DFT results

crystal & symmetry & system & theory & remark & result \\
\hline
Cd5S4Se & No. 160 & (11-20) face, 4.2 Å thin film & PBEsol & - & average nearest-neighbor distance ⟨dNN⟩ 2.462 angstrom; film thickness (nucleus to nucleus) 2.797 angstrom; closest atom–atom distance 2.447 angstrom \\
TlF-I & - & two-dimensional crystal, 1 monolayer & rev-vdW-DF2 & - & average nearest-neighbor distance ⟨dNN⟩ 2.462 angstrom; height difference Δz between the highest and lowest atoms 3.164 angstrom; lattice parameter a 3.737 angstrom \\
ZrTi2C & No. 194 & (11-20) face, 7.6 Å thin film & PBEsol & - & average nearest-neighbor distance ⟨dNN⟩ 2.247 angstrom; film thickness (nucleus to nucleus) 5.935 angstrom; closest atom–atom distance 1.995 angstrom \\
cinnabar CdTe & P3121 & (10-10) surface, 17.0 Å film & PBEsol & - & average nearest-neighbor distance ⟨dNN⟩ 2.758 angstrom; film thickness (nucleus to nucleus) 16.70 angstrom; closest atom–atom distance 2.694 angstrom \\
B20 CoGe & No. 198 & (001) face, 6.9 Å thin film & PBEsol & - & average nearest-neighbor distance ⟨dNN⟩ 2.335 angstrom; film thickness (nucleus to nucleus) 5.438 angstrom; closest atom–atom distance 2.299 angstrom \\
InGa4P5 & No. 8 & (010) face, 5.8 Å thin film & r2SCAN & - & average nearest-neighbor distance ⟨dNN⟩ 2.352 angstrom; film thickness (nucleus to nucleus) 4.510 angstrom; closest atom–atom distance 2.310 angstrom \\
HfTe2 & P-3m1 & sheet, 5 layers & PBE+D3(BJ) & - & average nearest-neighbor distance ⟨dNN⟩ 2.874 angstrom; height difference Δz between the highest and lowest atoms 30.02 angstrom; mean interlayer spacing ⟨d⟩ 6.604 angstrom \\
InGaAlSb3 & No. 156 & (11-20) face, 4.5 Å thin film & PBE & - & average nearest-neighbor distance ⟨dNN⟩ 2.681 angstrom; film thickness (nucleus to nucleus) 3.123 angstrom; closest atom–atom distance 2.645 angstrom \\
TaSb2 & No. 12 & (001) face, 14.3 Å thin film & PBEsol & - & average nearest-neighbor distance ⟨dNN⟩ 2.819 angstrom; film thickness (nucleus to nucleus) 12.64 angstrom; closest atom–atom distance 2.783 angstrom \\
RuCoNiAl6 & No. 156 & (11-20) face, 4.0 Å thin film & PBEsol & - & average nearest-neighbor distance ⟨dNN⟩ 2.347 angstrom; film thickness (nucleus to nucleus) 2.230 angstrom; closest atom–atom distance 2.296 angstrom \\
ZrTiO4 & No. 26 & (110) face, 10.8 Å thin film & PBE & - & average nearest-neighbor distance ⟨dNN⟩ 1.892 angstrom; film thickness (nucleus to nucleus) 9.506 angstrom; closest atom–atom distance 1.802 angstrom \\
CrNbS2Se2 & No. 10 & two-dimensional crystal, 2-layer & rev-vdW-DF2 & - & average nearest-neighbor distance ⟨dNN⟩ 2.429 angstrom; height difference Δz between the highest and lowest atoms 9.330 angstrom; mean interlayer spacing ⟨d⟩ 5.981 angstrom \\
HfCoNiSi2 & I-4m2 & (100) surface, 5.6 Å film & PBE & - & average nearest-neighbor distance ⟨dNN⟩ 2.334 angstrom; film thickness (nucleus to nucleus) 4.204 angstrom; closest atom–atom distance 2.187 angstrom \\
InSbSeTe2 & R3m & sheet, 2 layers & PBE+D3(BJ) & - & average nearest-neighbor distance ⟨dNN⟩ 2.902 angstrom; height difference Δz between the highest and lowest atoms 16.44 angstrom; mean interlayer spacing ⟨d⟩ 9.524 angstrom \\
Fe3NiB2 & No. 42 & (110) face, 5.4 Å thin film & PBEsol & - & average nearest-neighbor distance ⟨dNN⟩ 2.041 angstrom; film thickness (nucleus to nucleus) 4.621 angstrom; closest atom–atom distance 1.955 angstrom \\
CoTi & No. 221 & (110) face, 8.3 Å thin film & PBEsol & doubtful & average nearest-neighbor distance ⟨dNN⟩ 2.446 angstrom; film thickness (nucleus to nucleus) 6.350 angstrom; closest atom–atom distance 2.345 angstrom \\
TiNiSi4 & No. 166 & (11-20) face, 3.7 Å thin film & PBE & - & average nearest-neighbor distance ⟨dNN⟩ 2.323 angstrom; film thickness (nucleus to nucleus) 2.147 angstrom; closest atom–atom distance 2.258 angstrom \\
PdNiGeSi & P21/m & (010) surface, 6.9 Å film & PBE & - & average nearest-neighbor distance ⟨dNN⟩ 2.315 angstrom; film thickness (nucleus to nucleus) 5.314 angstrom; closest atom–atom distance 2.229 angstrom \\
Al5P3As2 & No. 160 & (11-20) face, 5.9 Å thin film & PBE & - & average nearest-neighbor distance ⟨dNN⟩ 2.376 angstrom; film thickness (nucleus to nucleus) 4.537 angstrom; closest atom–atom distance 2.332 angstrom \\
B2NP & No. 160 & (11-20) face, 8.7 Å thin film & PBE & - & average nearest-neighbor distance ⟨dNN⟩ 1.637 angstrom; film thickness (nucleus to nucleus) 8.145 angstrom; closest atom–atom distance 1.487 angstrom \\
Sb2SeTe2 & Pm & (010) surface, 14.7 Å film & PBE & - & average nearest-neighbor distance ⟨dNN⟩ 2.833 angstrom; film thickness (nucleus to nucleus) 13.02 angstrom; closest atom–atom distance 2.587 angstrom \\
MoCoNiSi3 & No. 160 & (11-20) face, 3.8 Å thin film & PBEsol & - & average nearest-neighbor distance ⟨dNN⟩ 2.278 angstrom; film thickness (nucleus to nucleus) 2.349 angstrom; closest atom–atom distance 2.232 angstrom \\
WC-type ZrTe & - & (11-20) face, 15.2 Å thin film & PBE & - & average nearest-neighbor distance ⟨dNN⟩ 2.908 angstrom; film thickness (nucleus to nucleus) 13.98 angstrom; closest atom–atom distance 2.865 angstrom \\
In2O3 & No. 12 & (001) face, 13.2 Å thin film & PBEsol & - & average nearest-neighbor distance ⟨dNN⟩ 2.128 angstrom; film thickness (nucleus to nucleus) 11.06 angstrom; closest atom–atom distance 2.066 angstrom \\